Relaxed structures from a DFT study of these cases, among others:
- the reaction Ga(C2H5)2* + F* + C2H6(g) → Ga(C2H5)3* + HF(g) at a top Ga atom (originally bonded to 5 F) on GaF3(01-12) at its fivefold site
- the reaction Ga(C2H5)3* → Ga vacancy + Ga(C2H5)3(g) at a top Ga atom (originally bonded to 5 F) on GaF3(01-12) at its fivefold site
- the reaction Ga* + 3 F* → Ga vacancy + GaF3(g) at a top Ga atom (originally bonded to 5 F) on GaF3(01-12) at its fivefold site
- the reaction Ga* + 3 F* + 3 C2H6(g) → Ga vacancy + Ga(C2H5)3(g) + 3 HF(g) at a top Ga atom (originally bonded to 5 F) on GaF3(01-12) at its fivefold site
- the vacancy left by removing a top Ga atom (originally bonded to 5 F) and 3 F on GaF3(01-12) at its fivefold site
- the etch reaction GaF3(s) + 3 C2H6(g) → Ga(C2H5)3(g) + 3 HF(g) of bulk GaF3 (R-3c)
- gaseous Ga(C2H5)3
- the reaction Ga(C2H5)2* + F* + Zn(C2H5)2(g) → Ga(C2H5)3* + ZnF(C2H5)(g) at a top Ga atom (originally bonded to 5 F) on GaF3(01-12) at its fivefold site

They can include metastable forms and reference structures, such as a clean host or a free molecule. Learned potentials proposed many of the starting structures, and made any amorphous part.

A slab (C6F141Ga48H15), relaxed in r2SCAN+rVV10 with the first 56 atoms held:
210
Lattice="14.2072 0 0 0.9766 14.1736 0 0 0 30" pbc="T T F"
F 6.819 0.623 6
F 13.922 0.623 6
F 3.511 4.167 6.001
F 10.614 4.166 6
F 7.306 7.71 6
F 14.411 7.71 6
F 3.999 11.253 6
F 11.103 11.253 6
F 2.131 0.551 7.268
F 9.235 0.551 7.268
F 4.355 1.89 7.332
F 11.459 1.89 7.331
F 5.927 4.095 7.269
F 13.031 4.095 7.268
F 1.047 5.433 7.332
F 8.151 5.433 7.331
F 2.62 7.638 7.269
F 9.723 7.638 7.268
F 4.843 8.977 7.332
F 11.947 8.977 7.331
F 6.415 11.182 7.269
F 13.519 11.181 7.269
F 1.536 12.52 7.332
F 8.639 12.52 7.331
Ga 0.254 0.226 7.605
Ga 7.357 0.226 7.605
Ga 4.05 3.77 7.606
Ga 11.153 3.77 7.605
Ga 0.742 7.313 7.606
Ga 7.846 7.313 7.605
Ga 4.538 10.857 7.606
Ga 11.642 10.857 7.605
Ga 3.792 0.278 8.02
Ga 10.896 0.278 8.02
Ga 0.484 3.821 8.02
Ga 7.588 3.821 8.02
Ga 4.28 7.365 8.02
Ga 11.384 7.365 8.02
Ga 0.973 10.908 8.02
Ga 8.076 10.908 8.02
F 7.137 2.047 8.249
F 14.241 2.047 8.249
F 2.252 3.317 8.225
F 9.355 3.317 8.225
F 3.829 5.591 8.25
F 10.933 5.591 8.249
F 6.048 6.86 8.226
F 13.151 6.86 8.225
F 7.626 9.134 8.249
F 14.729 9.134 8.25
F 2.74 10.403 8.226
F 9.844 10.403 8.225
F 4.318 12.678 8.249
F 11.421 12.678 8.249
F 6.536 13.947 8.225
F 13.639 13.947 8.225
F 4.597 3.443 9.455
F 11.628 3.485 9.527
F 1.231 7.036 9.512
F 8.349 6.999 9.486
F 5.073 10.531 9.464
F 12.156 10.522 9.457
F 1.766 14.059 9.458
F 8.855 14.069 9.465
F 3.425 0.875 9.714
F 10.522 0.866 9.713
F 7.258 4.44 9.714
F 14.324 4.418 9.699
F 3.929 8.003 9.695
F 10.928 7.969 9.689
F 7.694 11.504 9.713
F 14.782 11.555 9.685
F 13.317 7.985 10.746
F 1.041 2.211 10.848
F 2.497 4.419 10.823
F 1.532 9.36 10.788
F 2.961 11.53 10.845
F 10.04 11.512 10.85
F 12.885 0.846 10.865
F 5.779 0.877 10.864
F 8.132 2.239 10.864
F 4.839 5.794 10.882
F 11.889 5.778 10.926
F 6.248 7.973 10.941
F 8.583 9.329 10.902
F 5.309 12.87 10.882
F 12.394 12.864 10.863
F 9.601 4.451 10.987
Ga 0.487 0.453 11.205
Ga 7.587 0.47 11.213
Ga 4.282 4.009 11.203
Ga 8.067 7.548 11.244
Ga 4.751 11.096 11.206
Ga 11.85 11.095 11.2
Ga 0.911 7.59 11.34
Ga 11.409 3.997 11.368
Ga 11.629 7.575 11.4
Ga 1.195 11.068 11.412
Ga 4.035 0.472 11.478
Ga 11.136 0.462 11.479
Ga 0.746 4.015 11.45
Ga 7.844 4.016 11.478
Ga 4.473 7.562 11.453
Ga 8.303 11.111 11.481
F 2.233 0.045 11.842
F 9.32 0.037 11.834
F 3.761 2.294 11.846
F 13.176 3.512 11.802
F 6.032 3.587 11.796
F 0.417 5.807 11.828
F 2.723 7.131 11.811
F 11.311 9.398 11.831
F 6.496 10.694 11.845
F 13.595 10.696 11.806
F 0.962 12.9 11.848
F 8.019 12.933 11.849
F 10.826 2.26 11.864
F 7.533 5.853 11.865
F 9.819 7.197 11.889
F 4.233 9.395 11.862
F 14.769 8.273 12.939
F 0.097 1.046 12.991
F 7.204 1.106 12.987
F 3.956 4.631 12.982
F 7.688 8.209 13.042
F 4.378 11.727 12.992
F 11.448 11.744 12.969
F 1.344 3.572 13.149
F 12.243 7.279 13.143
F 4.56 0.104 13.244
F 11.66 0.069 13.238
F 8.339 3.659 13.228
F 11.222 4.518 13.177
F 1.785 10.75 13.188
F 8.846 10.762 13.249
F 4.921 7.24 13.296
F 13.877 11.791 14.278
F 12.021 2.368 14.4
F 6.301 4.551 14.408
F 1.904 5.905 14.431
F 2.479 1.006 14.466
F 9.577 1.014 14.487
F 4.925 2.387 14.47
F 13.554 4.754 14.481
F 8.611 6.063 14.483
F 12.439 9.597 14.518
F 6.756 11.635 14.457
F 9.137 13.086 14.47
F 5.322 9.503 14.6
Ga 12.085 11.398 14.636
Ga 7.771 0.719 14.677
Ga 0.667 0.834 14.697
Ga 4.505 4.191 14.661
Ga 8.29 7.833 14.713
F 10.113 8.287 14.698
Ga 4.951 11.315 14.67
F 2.011 13.125 14.75
Ga 1.133 4.397 14.919
Ga 11.931 7.75 14.889
Ga 1.443 11.356 14.899
Ga 4.294 0.661 15.089
Ga 11.405 0.73 15.061
Ga 8.094 4.218 15.075
Ga 11.735 4.188 15.064
Ga 4.818 7.647 15.101
Ga 8.573 11.346 15.085
F 11.204 6.087 15.214
F 9.853 3.735 15.28
F 3.262 10.916 15.33
F 6.141 0.209 15.384
F 13.282 0.311 15.447
F 0.544 2.525 15.372
F 2.92 3.666 15.382
F 10.439 10.946 15.386
F 7.58 2.364 15.466
F 4.474 5.828 15.542
F 6.624 7.409 15.51
F 8.089 9.494 15.477
F 4.813 12.975 15.457
F 11.977 13.022 15.47
F 3.671 8.263 16.225
F 12.905 7.783 16.322
F 0.78 10.726 16.364
F 3.916 1.189 16.71
F 11.074 1.192 16.719
F 7.698 4.827 16.671
F 8.214 11.871 16.71
F 0.979 4.684 16.76
C 12.212 4.129 16.99
H 12.731 5.102 17.034
H 12.893 3.276 17.087
H 13.947 1.47 17.743
H 1.481 1.835 17.738
H 10.334 4.873 17.793
H 10.518 3.123 17.871
C 11.048 4.067 17.972
H 14.427 7.068 18.074
C 0.607 1.679 18.374
Ga 14.257 4.622 18.463
H 11.971 6.805 18.623
C 14.103 6.499 18.947
H 0.792 0.783 18.971
H 11.378 4.152 19.013
C 0.354 2.88 19.283
C 12.717 6.955 19.404
H 12.724 8.022 19.64
H 0.636 6.67 19.736
H 13.701 2.696 19.934
H 1.206 3.036 19.953
H 12.378 6.423 20.295

A slab (C6F141Ga48H15), relaxed in r2SCAN+rVV10 with the first 56 atoms held:
210
Lattice="14.2072 0 0 0.9766 14.1736 0 0 0 30" pbc="T T F"
F 6.819 0.623 6
F 13.922 0.623 6
F 3.511 4.167 6.001
F 10.614 4.166 6
F 7.306 7.71 6
F 14.411 7.71 6
F 3.999 11.253 6
F 11.103 11.253 6
F 2.131 0.551 7.268
F 9.235 0.551 7.268
F 4.355 1.89 7.332
F 11.459 1.89 7.331
F 5.927 4.095 7.269
F 13.031 4.095 7.268
F 1.047 5.433 7.332
F 8.151 5.433 7.331
F 2.62 7.638 7.269
F 9.723 7.638 7.268
F 4.843 8.977 7.332
F 11.947 8.977 7.331
F 6.415 11.182 7.269
F 13.519 11.181 7.269
F 1.536 12.52 7.332
F 8.639 12.52 7.331
Ga 0.254 0.226 7.605
Ga 7.357 0.226 7.605
Ga 4.05 3.77 7.606
Ga 11.153 3.77 7.605
Ga 0.742 7.313 7.606
Ga 7.846 7.313 7.605
Ga 4.538 10.857 7.606
Ga 11.642 10.857 7.605
Ga 3.792 0.278 8.02
Ga 10.896 0.278 8.02
Ga 0.484 3.821 8.02
Ga 7.588 3.821 8.02
Ga 4.28 7.365 8.02
Ga 11.384 7.365 8.02
Ga 0.973 10.908 8.02
Ga 8.076 10.908 8.02
F 7.137 2.047 8.249
F 14.241 2.047 8.249
F 2.252 3.317 8.225
F 9.355 3.317 8.225
F 3.829 5.591 8.25
F 10.933 5.591 8.249
F 6.048 6.86 8.226
F 13.151 6.86 8.225
F 7.626 9.134 8.249
F 14.729 9.134 8.25
F 2.74 10.403 8.226
F 9.844 10.403 8.225
F 4.318 12.678 8.249
F 11.421 12.678 8.249
F 6.536 13.947 8.225
F 13.639 13.947 8.225
F 4.574 3.429 9.458
F 11.681 3.428 9.46
F 1.22 7.026 9.514
F 8.353 7 9.492
F 12.17 10.528 9.458
F 5.053 10.564 9.487
F 1.751 14.086 9.478
F 8.865 14.074 9.461
F 3.407 0.868 9.713
F 10.534 0.879 9.715
F 7.215 4.42 9.71
F 14.281 4.419 9.696
F 3.953 7.974 9.709
F 10.96 7.979 9.689
F 7.71 11.511 9.709
F 14.803 11.566 9.689
F 5.771 0.884 10.845
F 2.458 4.402 10.839
F 9.572 4.411 10.85
F 4.829 5.765 10.848
F 13.324 7.965 10.768
F 1.534 9.362 10.787
F 10.064 11.518 10.845
F 12.883 0.873 10.903
F 0.992 2.238 10.922
F 8.123 2.234 10.868
F 11.914 5.77 10.858
F 6.283 7.968 10.933
F 8.625 9.321 10.895
F 2.97 11.556 10.891
F 5.303 12.871 10.921
F 12.405 12.876 10.868
Ga 0.476 0.447 11.236
Ga 7.571 0.461 11.208
Ga 4.272 4.016 11.204
Ga 11.373 4 11.201
Ga 11.862 11.091 11.203
Ga 8.081 7.548 11.273
Ga 0.941 7.608 11.34
Ga 4.761 11.084 11.273
Ga 0.705 4.042 11.435
Ga 11.642 7.568 11.417
Ga 1.215 11.076 11.417
Ga 4.03 0.475 11.472
Ga 11.126 0.463 11.484
Ga 7.824 4.009 11.469
Ga 4.502 7.545 11.491
Ga 8.319 11.096 11.468
F 9.32 0.055 11.835
F 3.739 2.303 11.832
F 10.845 2.292 11.846
F 6.019 3.582 11.824
F 13.115 3.586 11.841
F 2.72 7.091 11.785
F 9.859 7.131 11.838
F 4.217 9.38 11.841
F 11.335 9.386 11.847
F 6.528 10.67 11.834
F 13.613 10.7 11.801
F 8.027 12.93 11.834
F 2.219 0.065 11.857
F 0.41 5.811 11.868
F 7.56 5.824 11.863
F 0.947 12.91 11.878
F 14.721 8.227 12.946
F 7.19 1.105 12.978
F 3.881 4.623 12.986
F 11.005 4.637 12.977
F 11.499 11.75 12.97
F 0.098 1.059 13.053
F 7.853 8.153 13.078
F 4.448 11.684 13.068
F 4.568 0.18 13.236
F 8.395 3.64 13.219
F 1.274 3.695 13.221
F 5.066 7.137 13.195
F 12.17 7.182 13.211
F 1.797 10.719 13.175
F 8.905 10.778 13.213
F 11.662 0.113 13.253
F 9.57 1.037 14.447
F 6.296 4.559 14.382
F 5.4 9.506 14.432
F 12.466 9.526 14.426
F 6.819 11.737 14.426
F 13.906 11.719 14.35
F 9.179 13.092 14.438
F 2.422 1.005 14.463
F 4.877 2.442 14.515
F 11.931 2.404 14.465
F 8.691 5.96 14.463
F 3.014 8.154 14.548
F 13.374 4.447 14.556
Ga 12.115 11.327 14.633
Ga 0.651 0.674 14.739
Ga 7.761 0.695 14.662
Ga 11.543 4.202 14.656
Ga 4.5 4.251 14.666
F 10.104 8.141 14.767
Ga 5.04 11.275 14.8
F 1.965 13.017 14.846
Ga 8.238 7.746 14.851
Ga 1.492 11.165 14.927
Ga 1.009 4.111 15.016
Ga 8.072 4.215 15.045
Ga 11.909 7.747 14.954
Ga 4.655 7.773 15.041
Ga 8.595 11.329 15.041
Ga 4.277 0.674 15.082
Ga 11.339 0.663 15.093
F 2.837 3.708 15.325
F 6.527 7.255 15.26
F 10.471 10.863 15.341
F 6.132 0.233 15.391
F 7.613 2.364 15.419
F 9.925 3.773 15.399
F 11.446 5.898 15.374
F 8.039 9.522 15.385
F 3.292 10.863 15.367
F 4.746 13.033 15.355
F 13.218 0.296 15.453
F 4.316 5.859 15.49
F 11.951 12.976 15.452
F 0.535 2.38 15.561
F 1.032 5.537 15.976
F 0.784 10.502 16.351
F 12.606 7.951 16.512
H 5.772 10.715 16.496
H 8.39 7.015 16.636
F 3.877 1.207 16.695
F 10.998 1.218 16.71
F 7.687 4.73 16.667
F 8.371 11.91 16.674
F 4.757 8.308 16.765
H 5.848 12.23 17.438
H 8.844 8.581 17.463
C 5.513 11.194 17.486
C 8.632 7.52 17.606
H 4.429 11.153 17.597
H 9.565 7.017 17.88
H 7.317 10.54 18.429
H 7.21 6.187 18.508
C 7.469 7.245 18.55
H 2.758 8.882 18.511
C 6.245 10.361 18.526
Ga 5.845 8.406 18.6
H 3.989 6.818 19.3
C 3.106 8.784 19.542
H 5.952 10.759 19.505
H 7.851 7.415 19.568
C 4.286 7.814 19.642
H 3.379 9.784 19.89
H 2.249 8.461 20.141
H 4.588 7.691 20.689

A slab (C6F141Ga48H15), relaxed in r2SCAN+rVV10 with the first 56 atoms held:
210
Lattice="14.2072 0 0 0.9766 14.1736 0 0 0 30" pbc="T T F"
F 6.819 0.623 6
F 13.922 0.623 6
F 3.511 4.167 6.001
F 10.614 4.166 6
F 7.306 7.71 6
F 14.411 7.71 6
F 3.999 11.253 6
F 11.103 11.253 6
F 2.131 0.551 7.268
F 9.235 0.551 7.268
F 4.355 1.89 7.332
F 11.459 1.89 7.331
F 5.927 4.095 7.269
F 13.031 4.095 7.268
F 1.047 5.433 7.332
F 8.151 5.433 7.331
F 2.62 7.638 7.269
F 9.723 7.638 7.268
F 4.843 8.977 7.332
F 11.947 8.977 7.331
F 6.415 11.182 7.269
F 13.519 11.181 7.269
F 1.536 12.52 7.332
F 8.639 12.52 7.331
Ga 0.254 0.226 7.605
Ga 7.357 0.226 7.605
Ga 4.05 3.77 7.606
Ga 11.153 3.77 7.605
Ga 0.742 7.313 7.606
Ga 7.846 7.313 7.605
Ga 4.538 10.857 7.606
Ga 11.642 10.857 7.605
Ga 3.792 0.278 8.02
Ga 10.896 0.278 8.02
Ga 0.484 3.821 8.02
Ga 7.588 3.821 8.02
Ga 4.28 7.365 8.02
Ga 11.384 7.365 8.02
Ga 0.973 10.908 8.02
Ga 8.076 10.908 8.02
F 7.137 2.047 8.249
F 14.241 2.047 8.249
F 2.252 3.317 8.225
F 9.355 3.317 8.225
F 3.829 5.591 8.25
F 10.933 5.591 8.249
F 6.048 6.86 8.226
F 13.151 6.86 8.225
F 7.626 9.134 8.249
F 14.729 9.134 8.25
F 2.74 10.403 8.226
F 9.844 10.403 8.225
F 4.318 12.678 8.249
F 11.421 12.678 8.249
F 6.536 13.947 8.225
F 13.639 13.947 8.225
F 11.676 3.433 9.456
F 4.585 3.452 9.463
F 1.234 7.018 9.522
F 8.349 6.984 9.479
F 5.085 10.523 9.451
F 12.105 10.575 9.534
F 1.739 14.118 9.486
F 8.853 14.079 9.464
F 3.44 0.909 9.701
F 10.519 0.871 9.709
F 7.203 4.429 9.709
F 14.289 4.414 9.7
F 3.907 8.012 9.687
F 10.935 7.96 9.69
F 7.741 11.515 9.716
F 14.821 11.503 9.699
F 5.771 0.908 10.85
F 9.551 4.445 10.849
F 11.884 5.771 10.829
F 13.326 7.957 10.778
F 1.571 9.321 10.822
F 12.878 0.919 10.902
F 1.001 2.244 10.924
F 8.104 2.255 10.874
F 2.465 4.415 10.85
F 4.823 5.799 10.875
F 6.26 7.967 10.921
F 8.598 9.317 10.891
F 2.98 11.535 10.856
F 5.33 12.887 10.851
F 12.386 12.861 10.934
F 10.085 11.533 10.991
Ga 7.568 0.468 11.212
Ga 4.263 4.019 11.202
Ga 11.362 4.001 11.198
Ga 8.08 7.55 11.232
Ga 4.773 11.112 11.182
Ga 0.456 0.451 11.283
Ga 0.923 7.596 11.341
Ga 0.7 4.018 11.445
Ga 4.479 7.583 11.42
Ga 11.63 7.562 11.409
Ga 11.893 11.087 11.388
Ga 4.036 0.483 11.467
Ga 11.123 0.467 11.468
Ga 7.822 4.022 11.471
Ga 1.228 11.053 11.457
Ga 8.331 11.112 11.484
F 2.244 0.064 11.779
F 9.298 0.071 11.832
F 10.798 2.311 11.8
F 6.009 3.628 11.845
F 2.747 7.118 11.846
F 13.657 10.596 11.802
F 6.515 10.675 11.799
F 7.997 12.941 11.845
F 15.069 12.894 11.751
F 3.752 2.317 11.854
F 13.104 3.605 11.855
F 0.427 5.793 11.854
F 7.532 5.85 11.858
F 9.817 7.15 11.873
F 11.296 9.341 11.861
F 4.255 9.401 11.855
F 7.161 1.134 12.97
F 10.978 4.649 12.964
F 3.898 4.677 12.989
F 0.576 8.105 13.006
F 4.459 11.742 12.959
F 0.211 1.067 13.096
F 7.713 8.158 13.058
F 4.551 0.134 13.242
F 11.659 0.164 13.194
F 1.309 3.702 13.233
F 8.351 3.704 13.248
F 12.167 7.075 13.155
F 1.81 10.631 13.184
F 8.844 10.717 13.223
F 11.71 11.599 13.202
F 4.977 7.269 13.257
F 2.227 13.022 13.812
F 11.898 2.437 14.34
F 12.458 9.415 14.33
F 6.838 11.674 14.332
F 9.536 1.167 14.375
F 4.93 2.429 14.422
F 14.063 11.862 14.405
F 6.279 4.632 14.459
F 8.633 6.021 14.501
F 9.144 13.111 14.452
Ga 7.784 0.732 14.637
F 2.498 0.95 14.595
Ga 4.505 4.205 14.638
Ga 11.55 4.2 14.634
F 13.397 4.405 14.612
F 5.4 9.518 14.636
Ga 5.079 11.391 14.624
Ga 8.323 7.806 14.734
Ga 0.726 0.394 14.798
Ga 12.023 7.73 14.889
F 10.152 8.079 14.866
Ga 1.613 11.575 14.858
Ga 11.322 0.704 15.034
Ga 0.996 3.929 15.05
Ga 4.892 7.706 15.035
Ga 4.324 0.693 15.11
Ga 8.078 4.217 15.101
Ga 8.629 11.343 15.059
Ga 12.258 11.268 15.101
F 13.16 0.288 15.299
F 2.903 3.675 15.35
F 11.457 5.891 15.336
F 10.345 10.796 15.307
F 3.419 10.991 15.266
F 11.721 13.156 15.318
F 6.171 0.252 15.375
F 7.581 2.402 15.446
F 9.916 3.819 15.402
F 4.316 5.923 15.409
F 6.626 7.35 15.535
F 8.062 9.451 15.453
F 4.931 13.009 15.496
F 0.584 2.226 15.579
F 1.095 5.343 16.045
F 1.252 10.206 16.04
F 3.637 8.31 16.132
F 1.832 13.107 16.095
F 12.85 7.753 16.41
F 11.036 1.409 16.618
F 8.083 11.841 16.647
F 4.067 1.32 16.721
F 7.698 4.829 16.694
C 12.758 11.026 16.984
H 0.828 7.415 17.101
H 13.169 10.024 17.108
H 13.565 11.743 17.162
Ga 2.313 9.363 17.501
H 4.515 10.542 17.765
H 10.812 10.535 17.839
H 3.201 11.704 17.799
H 11.151 12.259 17.802
H 2.941 6.383 18.041
C 1.291 7.808 18.005
C 11.603 11.277 17.951
C 3.519 10.732 18.182
H 14.679 8.141 18.649
C 2.144 6.741 18.695
H 1.532 5.874 18.952
H 11.952 11.232 18.987
H 2.602 7.104 19.618
C 3.577 10.738 19.713
H 3.919 9.782 20.113
H 4.262 11.507 20.073
H 2.598 10.944 20.151

A slab (C6F141Ga48H15), relaxed in r2SCAN+rVV10 with the first 56 atoms held:
210
Lattice="14.2072 0 0 0.9766 14.1736 0 0 0 30" pbc="T T F"
F 6.819 0.623 6
F 13.922 0.623 6
F 3.511 4.167 6.001
F 10.614 4.166 6
F 7.306 7.71 6
F 14.411 7.71 6
F 3.999 11.253 6
F 11.103 11.253 6
F 2.131 0.551 7.268
F 9.235 0.551 7.268
F 4.355 1.89 7.332
F 11.459 1.89 7.331
F 5.927 4.095 7.269
F 13.031 4.095 7.268
F 1.047 5.433 7.332
F 8.151 5.433 7.331
F 2.62 7.638 7.269
F 9.723 7.638 7.268
F 4.843 8.977 7.332
F 11.947 8.977 7.331
F 6.415 11.182 7.269
F 13.519 11.181 7.269
F 1.536 12.52 7.332
F 8.639 12.52 7.331
Ga 0.254 0.226 7.605
Ga 7.357 0.226 7.605
Ga 4.05 3.77 7.606
Ga 11.153 3.77 7.605
Ga 0.742 7.313 7.606
Ga 7.846 7.313 7.605
Ga 4.538 10.857 7.606
Ga 11.642 10.857 7.605
Ga 3.792 0.278 8.02
Ga 10.896 0.278 8.02
Ga 0.484 3.821 8.02
Ga 7.588 3.821 8.02
Ga 4.28 7.365 8.02
Ga 11.384 7.365 8.02
Ga 0.973 10.908 8.02
Ga 8.076 10.908 8.02
F 7.137 2.047 8.249
F 14.241 2.047 8.249
F 2.252 3.317 8.225
F 9.355 3.317 8.225
F 3.829 5.591 8.25
F 10.933 5.591 8.249
F 6.048 6.86 8.226
F 13.151 6.86 8.225
F 7.626 9.134 8.249
F 14.729 9.134 8.25
F 2.74 10.403 8.226
F 9.844 10.403 8.225
F 4.318 12.678 8.249
F 11.421 12.678 8.249
F 6.536 13.947 8.225
F 13.639 13.947 8.225
F 11.653 3.431 9.447
F 5.089 10.524 9.447
F 4.502 3.501 9.541
F 1.245 7.037 9.518
F 8.371 6.986 9.475
F 12.168 10.517 9.46
F 1.742 14.098 9.478
F 8.859 14.071 9.464
F 3.425 0.885 9.706
F 10.517 0.855 9.71
F 7.215 4.416 9.714
F 14.345 4.406 9.716
F 3.939 7.969 9.708
F 10.956 7.984 9.687
F 7.721 11.503 9.716
F 14.791 11.565 9.684
F 5.781 0.885 10.843
F 11.881 5.764 10.835
F 13.341 7.991 10.759
F 1.554 9.366 10.781
F 2.978 11.549 10.816
F 5.335 12.87 10.828
F 12.874 0.857 10.905
F 8.129 2.231 10.882
F 9.544 4.445 10.879
F 6.294 7.98 10.899
F 8.622 9.323 10.891
F 10.077 11.505 10.874
F 12.4 12.85 10.864
F 1.001 2.248 10.989
F 4.814 5.769 10.967
F 2.438 4.416 11.089
Ga 0.477 0.454 11.245
Ga 7.573 0.462 11.215
Ga 11.328 3.991 11.197
Ga 8.094 7.54 11.233
Ga 4.776 11.107 11.182
Ga 11.882 11.07 11.212
Ga 0.946 7.615 11.335
Ga 4.261 4.003 11.371
Ga 11.656 7.558 11.399
Ga 1.23 11.084 11.4
Ga 11.117 0.446 11.474
Ga 4.042 0.458 11.465
Ga 0.648 4.047 11.517
Ga 7.804 4.004 11.486
Ga 4.519 7.568 11.466
Ga 8.333 11.1 11.482
F 2.231 0.004 11.783
F 9.311 0.027 11.835
F 10.77 2.271 11.778
F 6.034 3.543 11.841
F 13.046 3.541 11.754
F 14.573 5.857 11.829
F 9.859 7.141 11.846
F 4.231 9.416 11.808
F 6.523 10.697 11.838
F 13.64 10.678 11.804
F 8.027 12.924 11.846
F 3.726 2.256 11.873
F 7.544 5.841 11.857
F 2.749 7.16 11.862
F 11.349 9.367 11.851
F 0.954 12.898 11.865
F 7.184 1.085 12.997
F 11.069 4.597 13.012
F 7.873 8.16 13.048
F 0.594 8.262 12.96
F 11.551 11.659 13.005
F 4.424 11.771 12.952
F 0.091 1.009 13.056
F 12.25 7.138 13.126
F 4.622 0.059 13.198
F 8.353 3.655 13.244
F 4.023 4.543 13.185
F 5.148 7.334 13.209
F 1.858 10.768 13.162
F 8.904 10.771 13.237
F 12.606 14.168 13.217
F 0.716 3.766 13.378
F 2.466 0.878 14.231
F 11.693 2.281 14.186
F 5.504 9.571 14.251
F 13.981 11.722 14.349
F 8.81 5.919 14.407
F 9.51 0.942 14.505
F 4.706 2.382 14.48
F 6.25 4.623 14.495
F 12.665 9.423 14.541
F 6.859 11.656 14.544
F 9.108 13.063 14.533
Ga 12.211 11.196 14.644
Ga 5.055 11.33 14.608
Ga 7.7 0.692 14.698
Ga 11.389 4.029 14.722
Ga 8.628 7.731 14.667
Ga 0.717 0.805 14.76
F 13.99 6.116 14.788
F 10.419 8.017 14.789
Ga 12.419 7.396 14.944
Ga 1.551 11.278 14.911
Ga 11.342 0.588 15.039
Ga 4.225 0.671 15.024
Ga 4.396 4.294 15.047
F 2.331 4.801 15.04
Ga 5.205 7.852 15.043
F 1.994 13.091 14.985
Ga 7.979 4.24 15.077
Ga 8.684 11.274 15.11
Ga 0.581 4.436 15.189
F 11.43 5.777 15.324
F 4.319 6.304 15.306
F 3.382 10.825 15.25
F 6.074 0.258 15.446
F 13.247 0.428 15.411
F 7.534 2.378 15.444
F 6.943 7.326 15.417
F 8.31 9.411 15.395
F 10.551 10.821 15.353
F 12.044 12.894 15.442
F 4.826 12.958 15.398
F 9.793 3.661 15.466
F 13.034 3.817 15.493
F 0.896 2.418 15.583
F 0.956 10.438 16.301
F 4.667 8.695 16.479
F 3.567 1.036 16.618
F 11.042 1.227 16.638
F 12.749 7.801 16.594
F 7.812 4.908 16.689
H 2.514 7.241 16.769
F 8.382 11.75 16.761
H 3.232 3.41 17.024
C 4.157 3.992 16.976
F 0.662 4.637 17.043
H 3.976 5.024 17.323
H 5.508 2.354 17.396
H 0.935 7.493 17.489
C 1.976 7.238 17.72
C 5.251 3.332 17.799
H 6.154 3.94 17.832
Ga 1.899 5.405 18.33
H 2.553 9.238 18.288
H 2.341 2.238 18.585
C 2.591 8.23 18.705
H 0.633 2.6 18.816
H 4.91 3.166 18.825
H 3.639 8.007 18.908
C 1.614 2.642 19.291
C 1.967 4.063 19.729
H 2.054 8.244 19.656
H 1.593 1.973 20.154
H 2.961 4.108 20.182
H 1.271 4.417 20.498
